crystal, symmetry, case, method, remark, result
Ti₆GaSi, P6̄m2, "point defect V_Ti⁰ (site 2 of 2), cell size N_atoms = 24", LAK, -, mean density of states in a window of roughly ±0.4 eV centred on E_F 0.908 states/eV per atom
ScPd₂Pb, Fm3̄m, -, PBEsol, -, mean density of states in a window of roughly ±0.4 eV centred on E_F 0.487 states/eV per atom
Sc₅CSe₄, I4/m, -, BEEF-vdW, -, mean density of states in a window of roughly ±0.4 eV centred on E_F 0.493 states/eV per atom
Ni3Sn-type Ti₃In, -, "point defect Mn_Ti, 1 out of 18", r2SCAN+rVV10, "doubtful: the cells may be in different spin or electronic states, so their differences needn't come from the stated change", mean density of states in a window of roughly ±0.4 eV centred on E_F 0.904 states/eV per atom
CaLa₃Te₄, Cmmm, "point defect Ca_La⁰ (site 1 of 2), cell size N_atoms = 32", HSE06, -, mean density of states in a window of roughly ±0.4 eV centred on E_F 0.406 states/eV per atom
WC-type molybdenum monocarbide, -, -, BLYP, -, mean density of states in a window of roughly ±0.4 eV centred on E_F 0.238 states/eV per atom
Fe2ZnAl, I4/mmm, -, SCAN+rVV10, -, mean density of states in a window of roughly ±0.4 eV centred on E_F 0.540 states/eV per atom; spin polarization P close to the Fermi level -40.28 %; largest atomic spin magnetic moment 2.590 Bohr magnetons
WIr, Cmmm, -, LDA, -, mean density of states in a window of roughly ±0.4 eV centred on E_F 0.728 states/eV per atom